Calculated properties

1. CH3C(C)CHC(CH3)CH2O adsorbed on Ru(0001): rev-vdW-DF2 shortest interfacial C–Ru bond, adsorbate C to surface Ru 2.00 Å, shortest interfacial O–Ru bond, adsorbate O to surface Ru 2.10 Å, largest C-C bond length inside the adsorbate 1.53 Å, C-O bond length of the adsorbed species 1.43 Å